Calculated properties

rev-vdW-DF2//r2SCAN+rVV10 run on non-crystalline TiO2 with 4.1 surface OH groups per square nanometer, reaction Ru(tmm)(CO)3 → Ru(tmm)(CO)2* + CO (Ru(tmm)(CO)3 = tricarbonyl(trimethylenemethane)ruthenium) at a full inhibitor layer of pyridine (bound by pyridine + H* → C5H6N*; 1.4 per nm²), supercell area of 1.46 nm² (remark: not checked against measurements; an unconfirmed saddle; one patch of a glass that a learned potential made; the reference layer relaxed to a lower form) finished: TS energy relative to separated reactants = 1.13 eV, activation barrier from the adsorbed state = 1.73 eV, ΔETS, inhibited minus uninhibited surface, each at its best site = 0.07 eV
HSE06 on r2SCAN geometries run on amorphous gallium zinc oxide with an atomic Ga:Zn ratio of 1:1, Zn atom (neighbours O at 1.95, 1.96, 1.97 and 2.08 Å; nearest metal Ga at 3.09 Å; 4.89 Å from the defect) at an O vacancy (charge +1; the missing O was bonded to 1 Ga and 3 Zn; nearest metals Ga at 1.8 Å, Zn at 2.1 Å, Zn at 2.7 Å, Ga at 2.8 Å and Zn at 3.1 Å) (remark: not checked against measurements; a learned potential made the glass; the isotropic part lacks core polarization; this form is never the stable one in HSE06) finished: ⁶⁷Zn isotropic hyperfine parameter A_iso = 11.0 MHz, principal ⁶⁷Zn hyperfine coupling constant of smallest magnitude = 10.2 MHz, principal value of A(⁶⁷Zn) with the second-largest magnitude = 10.4 MHz, principal ⁶⁷Zn HFCC (largest in magnitude) = 12.4 MHz
r2SCAN+rVV10 run on Si-rich hydrogenated amorphous silicon nitride (a-SiN:H, 13 at.% H, Si52N56H16 supercell), reaction Si-N + HF → Si-F + H-N of one molecule with one Si-N bond, at one 1.79 Å bond picked for a low product, with the attacked Si bonded to 3 N and 1 Si, and the leaving N to 3 Si at angles of 111° and 128° to the bond (remark: the glass is a bond-switching model) finished: zero-point energy correction to the pre-reaction complex energy (relative to the free gas and the empty glass) = 0.07 eV, ZPE(products) − ZPE(free reactant molecule) − ZPE(empty glass) = 0.15 eV
scalar-relativistic MP2 run on an isolated pair of neutral Ne and Te atoms, lowest electronic state found, relative to the separate atoms (remark: not checked against measurements) finished: two-body interaction energy at 3 Å separation = 0.075 eV, two-body interaction energy at 3.25 Å separation = 0.023 eV